DFT results

- monoclinic hafnium(IV) oxide, aluminum-barium pair (Al(Hf)–Ba(Hf)), lowest-energy configuration for each charge state: DFT-r2SCAN (remark: not checked against measurements) lowest principal value of the defect elastic dipole, q = -3, Fermi energy at the valence-band maximum (expansion positive) 8.7 eV, middle of the three eigenvalues of the elastic dipole P, charge state q = -3, Fermi level pinned at the VBM, P > 0 for expansion 16.7 eV, highest elastic dipole principal value for the defect with charge -3, Fermi level at the top of the valence band (expansion positive) 38.6 eV
- zinc-blende GaAs (F-43m), Nb on Ga's site, in its lowest form at each charge: DFT-r2SCAN lowest principal value of the defect elastic dipole, q = +1, Fermi energy at the valence-band maximum (expansion positive) 3.9 eV, middle of the three eigenvalues of the elastic dipole P, charge state q = +1, Fermi level pinned at the VBM, P > 0 for expansion 3.9 eV, highest elastic dipole principal value for the defect with charge +1, Fermi level at the top of the valence band (expansion positive) 5.3 eV
- 4H-carborundum (P63mc), silicon antisite on the carbon site neighboring vanadium incorporated on the silicon sublattice, lowest-energy configuration for each charge state: DFT-r2SCAN (remark: not checked against measurements) lowest eigenvalue of the elastic dipole tensor in charge state 0 (positive for lattice expansion) 13.7 eV, intermediate eigenvalue of the elastic dipole tensor in charge state 0 (positive for lattice expansion) 28.8 eV, largest eigenvalue of the defect force-dipole tensor at charge 0 (positive when the defect expands the lattice) 29.0 eV
- β-Ga2O3 (C2/m), Ge on Ga's site next to Mg on Ga's site, in its lowest form at each charge: DD-r²SCAN (remark: the supercell may bias an open shell's anisotropy; not checked against measurements) lowest principal value of the defect elastic dipole, q = +1, Fermi energy at the valence-band maximum (expansion positive) 0.7 eV, middle of the three eigenvalues of the elastic dipole P, charge state q = +1, Fermi level pinned at the VBM, P > 0 for expansion 4.4 eV, highest elastic dipole principal value for the defect with charge +1, Fermi level at the top of the valence band (expansion positive) 6.1 eV
- cassiterite (tin(IV) oxide), indium-nitrogen pair (In(Sn)–N(O)), lowest-energy configuration for each charge state: DFT-HSE06 (remark: the pair may not be bound; the supercell may bias an open shell's anisotropy; not checked against measurements) lowest principal value of the defect elastic dipole, q = -1, Fermi energy at the valence-band maximum (expansion positive) 6.8 eV, middle of the three eigenvalues of the elastic dipole P, charge state q = -1, Fermi level pinned at the VBM, P > 0 for expansion 11.4 eV, highest elastic dipole principal value for the defect with charge -1, Fermi level at the top of the valence band (expansion positive) 12.8 eV
- rhombohedral perovskite lanthanum aluminium oxide, hafnium-vacancy pair (Hf(Al)–Vac(Al)), lowest-energy configuration for each charge state: DD-r²SCAN (remark: rough, as the host's stress is far from linear; not checked against measurements) lowest principal value of the defect elastic dipole, q = -2, Fermi energy at the valence-band maximum (expansion positive) 29.6 eV, middle of the three eigenvalues of the elastic dipole P, charge state q = -2, Fermi level pinned at the VBM, P > 0 for expansion 30.8 eV, highest elastic dipole principal value for the defect with charge -2, Fermi level at the top of the valence band (expansion positive) 32.5 eV
- aluminium nitride, sulfur-silicon pair (S(N)–Si(Al)), lowest-energy configuration for each charge state: DD-r²SCAN (remark: not checked against measurements) lowest principal value of the defect elastic dipole, q = +1, Fermi energy at the valence-band maximum (expansion positive) 9.2 eV, middle of the three eigenvalues of the elastic dipole P, charge state q = +1, Fermi level pinned at the VBM, P > 0 for expansion 11.4 eV, highest elastic dipole principal value for the defect with charge +1, Fermi level at the top of the valence band (expansion positive) 22.5 eV
- disilicon dinitride oxide (Cmc21), aluminum-nitrogen pair (Al(Si)–N(O)), lowest-energy configuration for each charge state: DFT-HSE06 (remark: the supercell may bias an open shell's anisotropy; not checked against measurements) lowest eigenvalue of the elastic dipole tensor in charge state 0 (positive for lattice expansion) 7.9 eV, intermediate eigenvalue of the elastic dipole tensor in charge state 0 (positive for lattice expansion) 9.3 eV, largest eigenvalue of the defect force-dipole tensor at charge 0 (positive when the defect expands the lattice) 10.4 eV
- CuAu-type In0.5Ga0.5As, tellurium-vacancy pair (Te(As)–Vac(In)), alloy with ordered site occupancies, energetically preferred defect structure taken separately for each charge: DD-r²SCAN (remark: not checked against measurements) lowest principal value of the defect elastic dipole, q = -2, Fermi energy at the valence-band maximum (expansion positive) -8.9 eV, middle of the three eigenvalues of the elastic dipole P, charge state q = -2, Fermi level pinned at the VBM, P > 0 for expansion -7.6 eV, highest elastic dipole principal value for the defect with charge -2, Fermi level at the top of the valence band (expansion positive) -1.2 eV
- indium monophosphide, carbon-carbon pair (C(P)–C(P)), lowest-energy configuration for each charge state: DFT-HSE06 (remark: the pair may not be bound) lowest principal value of the defect elastic dipole, q = -2, Fermi energy at the valence-band maximum (expansion positive) -19.8 eV, middle of the three eigenvalues of the elastic dipole P, charge state q = -2, Fermi level pinned at the VBM, P > 0 for expansion -18.2 eV, highest elastic dipole principal value for the defect with charge -2, Fermi level at the top of the valence band (expansion positive) -18.2 eV
- alpha-aluminum(III) oxide, chlorine-silicon pair (Cl(O)–Si(Al)), lowest-energy configuration for each charge state: DFT-HSE06 (remark: the supercell may bias an open shell's anisotropy; not checked against measurements) lowest principal value of the defect elastic dipole, q = -1, Fermi energy at the valence-band maximum (expansion positive) 22.4 eV, middle of the three eigenvalues of the elastic dipole P, charge state q = -1, Fermi level pinned at the VBM, P > 0 for expansion 37.9 eV, highest elastic dipole principal value for the defect with charge -1, Fermi level at the top of the valence band (expansion positive) 49.6 eV
- wurtzite GaN (P63mc), B on Ga's site next to Be on Ga's site, in its lowest form at each charge: DD-r²SCAN (remark: the pair may not be bound; not checked against measurements) lowest principal value of the defect elastic dipole, q = -1, Fermi energy at the valence-band maximum (expansion positive) -27.2 eV, middle of the three eigenvalues of the elastic dipole P, charge state q = -1, Fermi level pinned at the VBM, P > 0 for expansion -26.1 eV, highest elastic dipole principal value for the defect with charge -1, Fermi level at the top of the valence band (expansion positive) -21.7 eV
- monoclinic ZrO2 (P21/c), vanadium (V, which isn't a vacancy) on Zr's site, in its lowest form at each charge: DFT-HSE06 (remark: not checked against measurements) lowest principal value of the defect elastic dipole, q = +1, Fermi energy at the valence-band maximum (expansion positive) -14.2 eV, middle of the three eigenvalues of the elastic dipole P, charge state q = +1, Fermi level pinned at the VBM, P > 0 for expansion -5.1 eV, highest elastic dipole principal value for the defect with charge +1, Fermi level at the top of the valence band (expansion positive) 4.9 eV
- HfSiO4 (I41/amd), interstitial Ru, in the lowest form on its migration path: DFT-r2SCAN (remark: the supercell may bias an open shell's anisotropy; not checked against measurements) lowest principal value of the defect elastic dipole, q = +2, Fermi energy at the valence-band maximum (expansion positive) 9.0 eV, middle of the three eigenvalues of the elastic dipole P, charge state q = +2, Fermi level pinned at the VBM, P > 0 for expansion 10.7 eV, highest elastic dipole principal value for the defect with charge +2, Fermi level at the top of the valence band (expansion positive) 21.5 eV
- CaF2 (Fm-3m), La on Ca's site next to a vacancy of F, in its lowest form at each charge: DFT-HSE06 (remark: the supercell may bias an open shell's anisotropy; not checked against measurements) lowest principal value of the defect elastic dipole, q = -1, Fermi energy at the valence-band maximum (expansion positive) 9.8 eV, middle of the three eigenvalues of the elastic dipole P, charge state q = -1, Fermi level pinned at the VBM, P > 0 for expansion 10.0 eV, highest elastic dipole principal value for the defect with charge -1, Fermi level at the top of the valence band (expansion positive) 10.5 eV
- hexagonal lanthanum sesquioxide (P-3m1), aluminum-silicon pair (Al(La)–Si(La)), lowest-energy configuration for each charge state: DD-r²SCAN (remark: depends on the cell's size; not checked against measurements) lowest principal value of the defect elastic dipole, q = -1, Fermi energy at the valence-band maximum (expansion positive) -9.2 eV, middle of the three eigenvalues of the elastic dipole P, charge state q = -1, Fermi level pinned at the VBM, P > 0 for expansion -1.7 eV, highest elastic dipole principal value for the defect with charge -1, Fermi level at the top of the valence band (expansion positive) 5.5 eV
- MgO (Fm-3m), Li on Mg's site next to Li on Mg's site, in its lowest form at each charge: DFT-r2SCAN (remark: the pair may not be bound; not checked against measurements) lowest principal value of the defect elastic dipole, q = -2, Fermi energy at the valence-band maximum (expansion positive) 1.9 eV, middle of the three eigenvalues of the elastic dipole P, charge state q = -2, Fermi level pinned at the VBM, P > 0 for expansion 2.2 eV, highest elastic dipole principal value for the defect with charge -2, Fermi level at the top of the valence band (expansion positive) 2.2 eV
- diamond cubic Si (Fd-3m), In on Si's site next to interstitial Cr, in its lowest form at each charge: DD-r²SCAN lowest principal value of the defect elastic dipole, q = +1, Fermi energy at the valence-band maximum (expansion positive) 7.2 eV, middle of the three eigenvalues of the elastic dipole P, charge state q = +1, Fermi level pinned at the VBM, P > 0 for expansion 10.8 eV, highest elastic dipole principal value for the defect with charge +1, Fermi level at the top of the valence band (expansion positive) 15.6 eV
- diamond (carbon), beryllium-vacancy complex (Be(C)–Vac(C)), lowest-energy configuration for each charge state: DFT-r2SCAN lowest principal value of the defect elastic dipole, q = -2, Fermi energy at the valence-band maximum (expansion positive) -13.2 eV, middle of the three eigenvalues of the elastic dipole P, charge state q = -2, Fermi level pinned at the VBM, P > 0 for expansion 14.1 eV, highest elastic dipole principal value for the defect with charge -2, Fermi level at the top of the valence band (expansion positive) 14.1 eV
- bixbyite scandium sesquioxide, arsenic in an interstitial position, at the global minimum of its migration energy profile: DFT-r2SCAN (remark: not checked against measurements) lowest principal value of the defect elastic dipole, q = -1, Fermi energy at the valence-band maximum (expansion positive) 16.6 eV, middle of the three eigenvalues of the elastic dipole P, charge state q = -1, Fermi level pinned at the VBM, P > 0 for expansion 19.7 eV, highest elastic dipole principal value for the defect with charge -1, Fermi level at the top of the valence band (expansion positive) 32.9 eV
- germanium, vacancy-hydrogen pair (Vac(Ge)–H(i)), lowest-energy configuration for each charge state: DD-r²SCAN lowest principal value of the defect elastic dipole, q = -2, Fermi energy at the valence-band maximum (expansion positive) -10.1 eV, middle of the three eigenvalues of the elastic dipole P, charge state q = -2, Fermi level pinned at the VBM, P > 0 for expansion -1.7 eV, highest elastic dipole principal value for the defect with charge -2, Fermi level at the top of the valence band (expansion positive) -0.8 eV
- Cu2O (Pn-3m), vacancy of O next to interstitial H, in its lowest form at each charge: DD-r²SCAN (remark: not checked against measurements) lowest principal value of the defect elastic dipole, q = -1, Fermi energy at the valence-band maximum (expansion positive) -14.7 eV, middle of the three eigenvalues of the elastic dipole P, charge state q = -1, Fermi level pinned at the VBM, P > 0 for expansion -12.9 eV, highest elastic dipole principal value for the defect with charge -1, Fermi level at the top of the valence band (expansion positive) -12.4 eV
- α-quartz silicon(IV) oxide (P3221), sulfur-tin pair (S(O)–Sn(Si)), lowest-energy configuration for each charge state: DD-r²SCAN (remark: the supercell may bias an open shell's anisotropy; not checked against measurements) lowest principal value of the defect elastic dipole, q = -1, Fermi energy at the valence-band maximum (expansion positive) 6.6 eV, middle of the three eigenvalues of the elastic dipole P, charge state q = -1, Fermi level pinned at the VBM, P > 0 for expansion 12.9 eV, highest elastic dipole principal value for the defect with charge -1, Fermi level at the top of the valence band (expansion positive) 15.8 eV
- quartz-type germanium(IV) oxide, fluorine-fluorine pair (F(O)–F(O)), lowest-energy configuration for each charge state: DFT-HSE06 (remark: the pair may not be bound; not checked against measurements) lowest principal value of the defect elastic dipole, q = -2, Fermi energy at the valence-band maximum (expansion positive) -6.2 eV, middle of the three eigenvalues of the elastic dipole P, charge state q = -2, Fermi level pinned at the VBM, P > 0 for expansion 1.3 eV, highest elastic dipole principal value for the defect with charge -2, Fermi level at the top of the valence band (expansion positive) 2.5 eV